Simulation summary

- Pb2ZrSnO6 (Pmm2, #25): evGW@r2SCAN (remark: doubtful: the step to a band edge, which was taken from another method's bands, may not hold here) calculated band gap 3.7 eV
- HfMo2Se2Te4 (P3m1), on the lattice of TiMo2Se2Te4: rVV10 calculated band gap 0.0 eV
- MoSbF6 (R-3, #148), lattice fixed to that of MoBiF6: r2SCAN50 calculated band gap 7.3 eV
- NbMo2S3Se3 (P3m1, #156), +1% [1-100] uniaxial strain, lateral dimensions fixed: HSE06+D3(BJ) calculated band gap 0.0 eV